| formula | space group | case | theory | remark | defect formation energy [eV] |
|---|---|---|---|---|---|
| rhombohedral Ti2TaMo2 | R-3m | Vac_{Ti}^{0}, 35-atom cell, chemical potentials of the pure elements | r2SCAN+rVV10 | - | 3.36 |
| tetragonal La2Ir3PtSn4 | P-4m2 | Vac_{Sn}^{0} (site 2 of 3), 30-atom cell, chemical potentials of the pure elements | DFT (r2SCAN) | - | 2.79 |
| YSc2Al3N6 | P-3m1 | neutral Al-on-Y antisite, 48-atom cell, from the pure elements | DFT (PBEsol) | - | 1.01 |
| tetragonal Pd3NiSe4 | P42/m | Vac_{Ni}^{0}, 32-atom cell, chemical potentials of the pure elements | r2SCAN+rVV10 | - | 1.82 |
| tetragonal Sr2CaZn3Sn4 | P-4m2 | Vac_{Sr}^{0}, 30-atom cell, chemical potentials of the pure elements | DFT (r2SCAN) | - | 3.19 |
| monoclinic Cd2Sn3ZnO6 | Cm | F_{i}^{0}, 24-atom cell, chemical potentials of the pure elements | mBEEF | doubtful: it includes the strain energy of another functional's geometry | -2.95 |
| cubic HfPdZn2 | F-43m | Vac_{Zn}^{0} (next to 4 Pd and 4 Zn), 32-atom cell, chemical potentials of the pure elements | AM05 | doubtful: it includes the strain energy of another functional's geometry | 2.93 |
| trigonal ordered Ba0.5Sr0.5AgSb | P-3m1 | Vac_{Sb}^{0}, 24-atom cell, chemical potentials of the pure elements | hybrid DFT (HSE06) | doubtful: it includes the strain energy of another functional's geometry | 3.38 |
| orthorhombic HfWSi | Pnma | Vac_{Si}^{0}, 24-atom cell, chemical potentials of the pure elements | DFT (r2SCAN) | - | 3.90 |
| cubic V6CrGe | Pm-3 | H_{i}^{0}, 32-atom cell, chemical potentials of the pure elements | DFT (r2SCAN) | - | -0.23 |
| tetragonal Ba2Ag3Al4Sn | P-4m2 | Ag_{Al}^{0} (site 2 of 3), 30-atom cell, chemical potentials of the pure elements | DFT (r2SCAN) | - | 0.20 |
| In6GaP5As2 | Cm | neutral As-on-P antisite (site 4 of 5), 42-atom cell, from the pure elements | r2SCAN+D3(BJ) | - | 0.08 |
| Sc2SbBi | R-3m | neutral Sc vacancy, 28-atom cell, from the pure elements | PET-OMAD-S (machine-learned potential) | - | 3.29 |
| monoclinic ordered ZnS0.625Te0.375 | Cm | Vac_{Te}^{0} (site 2 of 3), 32-atom cell, chemical potentials of the pure elements | r2SCAN+D4+SOC | doubtful: it includes the strain energy of another functional's geometry | 3.06 |
| rhombohedral ordered CdS0.5Se0.5 | R3m | H_{i}^{0}, 48-atom cell, chemical potentials of the pure elements | DFT (PBEsol) | - | 1.51 |
| orthorhombic AlB2P3 | Pmm2 | Vac_{P}^{0} (next to 4 B), 48-atom cell, chemical potentials of the pure elements | DFT (PBEsol) | - | 4.91 |